Simulation summary

crystal & symmetry & functional & magnetic moment per atom [μB per atom] \\
\hline
YCd2 & I4/mmm & r²SCAN & 0.0 \\
RbIrTaO$_{6}$ & No. 44 & r2SCAN+rVV10 & 0.0 \\
Sc3IrAl3Si2 & P-62m & PBE & 0.0 \\
CsK$_{5}$As$_{2}$ & No. 156 & r2SCAN+rVV10 & 0.0 \\
LiTlCl4 & P-42c & HSE06 & 0.0 \\
Na$_{2}$CuFe$_{2}$O$_{6}$ & No. 1 & r²SCAN & 0.0 \\
Th$_{3}$MnSb$_{4}$N$_{2}$ & No. 129 & r²SCAN & 0.0 \\
Cs$_{3}$LiCd$_{2}$Sn$_{2}$ & No. 12 & r²SCAN & 0.0 \\